Na2NpPuCl8 (P2/m) by r²SCAN+U → nearest neighbours (Pu–Cl) 2.68 Å, nearest neighbours (Np–Cl) 2.71 Å, nearest neighbours (Na–Cl) 2.79 Å
BaBe2MnF8 (C2/m) by r²SCAN+U shifted to the HSE06 gap → onset of direct absorption at 1 per μm 7.62 eV, calculated onset above band gap 1.78 eV, onset of direct absorption at 10 per μm 9.69 eV, direct absorption at 589 nm 0.00 per μm, efficiency of an ideal solar cell 0.5 μm thick by direct absorption 0.0 %
Sc6CuIn5 (Cmmm) by DFT (r2SCAN) → states at the Fermi level 0.53 per eV per atom
BaPtGa4 (Pmma) by DFT (r2SCAN) → field gradient Vzz (Ba) -6.06 ×10²¹ V/m², field gradient's asymmetry (Ba) 0.58, quadrupole coupling size (Ba) 34.6 MHz, highest NQR line (Ba) 18.3 MHz
SrGeOS2 (P2_12_12_1) by r²SCAN shifted to the HSE06 gap → onset of direct absorption at 1 per μm 4.50 eV, calculated onset above band gap 0.10 eV, onset of direct absorption at 10 per μm 4.91 eV, direct absorption at 589 nm 0.00 per μm, efficiency of an ideal solar cell 0.5 μm thick by direct absorption 0.0 %
DyRh3Si2 (P6/mmm) by DFT (r2SCAN) → colour CIELAB (L*) 84, colour CIELAB (a*) -8, colour CIELAB (b*) 20, colour CIELAB (C*) 21
Y4RuBi (C2/c) by DFT (r2SCAN) → mean Bader basin volume (Y) 22.5 Å³, mean Bader basin volume (Ru) 34.4 Å³, mean Bader basin volume (Bi) 47.9 Å³
CuI2Br4 (P1) by r²SCAN+rVV10 → mean electron mass 0.85 electron masses
Sr2CmNbO6 (P2_1/c) by DFT (r2SCAN) → volume 14.6 Å³ per atom
La12Fe6Sn (Im-3) by DFT (r2SCAN) → energy of formation 0.04 eV per atom
TiTa2P (Cmcm) by DFT (r2SCAN) → resistivity times mean free path along worst axis 17.4 ×10⁻¹⁶ Ω m²
Zr2Cr4Ga3C3 (C2/c) by DFT (r2SCAN) → energy of formation -0.45 eV per atom
ZrTaSb (I4/mmm) by DFT (r2SCAN) → mean interband ε2 from 800 to 2500 nm 30
NaPuO(PO4) (C2/c) by r²SCAN+U → other spins edge below the valence band top 1.30 eV, other spins edge above the conduction band bottom 1.45 eV
Y4PdSn3 (Pmm2) by DFT (r2SCAN) → states at Fermi level with spin-orbit coupling 0.62 per eV per atom
Sr2MgSe3 (Pnma) by r²SCAN+rVV10 → mean electron mass 0.46 electron masses
BaZn2Si2 (I4/mmm) by DFT (r2SCAN) → quadrupole coupling size (Zn) 5.81 MHz, highest NQR line (Zn) 1.74 MHz, field gradient Vzz (Si) 1.98 ×10²¹ V/m², field gradient's asymmetry (Si) 0.00
InTiVF6 (C2/c) by r²SCAN+U → net moment 0.00 μB per atom
MnCrO4 (manganese chromate) (Cmcm) by r²SCAN+U → energy above hull 68 meV/atom, density 3.74 g/cm³
SrBi2Te4 (R-3m) by r²SCAN+rVV10 shifted to the HSE06 gap → refractive index at long wavelengths 3.75, electronic permittivity 14.1, refractive index at 589 nm 4.98, birefringence at long wavelengths 0.247, birefringence at 589 nm 0.673, onset of direct absorption at 1 per μm 1.38 eV
BaPd (Cmcm) by DFT (r2SCAN) → shear modulus 14.6 GPa, Young's modulus 38.2 GPa, Poisson ratio 0.31, density 6.61 g/cm³, hydrostatic bulk modulus 33.6 GPa, universal anisotropy index 0.30
Zr3Co2Ga4 (C2/m) by DFT (r2SCAN) → plasma frequency 2.22 eV, rms Fermi velocity 2.71 ×10⁵ m/s, resistivity times mean free path 29.5 ×10⁻¹⁶ Ω m², lowest plasma frequency 1.76 eV, highest plasma frequency 2.53 eV, resistivity times mean free path along best axis 23.0 ×10⁻¹⁶ Ω m²
LiFe2I6 (C2/c) by r²SCAN+U+rVV10 → sizes of spin moments (with spin-orbit coupling, Fe) 3.69 μB, sizes of spin moments (with spin-orbit coupling, I) 0.10 μB
N2SeS2O2 (C2/c) by r²SCAN+rVV10 → volume 17.4 Å³ per atom
PbCuAsO4 (P-1) by DFT (r2SCAN) → elastic constant (C24) -2.3 GPa, elastic constant (C25) 1.1 GPa, elastic constant (C26) -11.6 GPa, elastic constant (C34) -16.6 GPa, elastic constant (C35) 22.9 GPa, elastic constant (C36) -0.4 GPa
ZrCo2GaAl4 (I4/mmm) by DFT (r2SCAN) → field gradient Vzz (Zr) 1.22 ×10²¹ V/m², field gradient's asymmetry (Zr) 0.00, quadrupole coupling size (Zr) 5.20 MHz, highest NQR line (Zr) 1.56 MHz, field gradient Vzz (Co) -2.94 ×10²¹ V/m², field gradient's asymmetry (Co) 0.00
EuIrGa2 (Cmcm) by DFT (r2SCAN) → net moment 1.74 μB per atom
HfSnCl6 (P-31c) by r²SCAN+rVV10 → calculated least direct gap with spin-orbit coupling 3.39 eV
Ba2NdRuO6 (C2/m) by DFT (r2SCAN) → electrons per atom (filled shells, O 2p) 5.0, band centre from the valence band top (filled shells, O 2p) -2.41 eV
SiS2 (silicon disulfide) (P2_1/c) by r²SCAN+rVV10 → electrons per atom (filled shells, Si 3p) 2.2, electrons per atom (filled shells, S 3p) 4.5, band centre from the valence band top (filled shells, S 3p) -2.30 eV
BaMnP2O7 (P2_1/c) by r²SCAN+U → shear modulus 32.3 GPa, Young's modulus 82.3 GPa, Poisson ratio 0.27, density 3.92 g/cm³, hydrostatic bulk modulus 59.1 GPa, universal anisotropy index 0.50
SrCu3Zn (Imma) by DFT (r2SCAN) → unscreened plasma energy of free electrons 4.42 eV, least unscreened plasma energy over polarisations 3.68 eV, lowest plasmon 9.65 eV, plasmonic quality −ε1/ε2 at 633 nm 0.66, sunlight absorbed by an opaque piece 30 %, daylight through a 10 nm film 35 %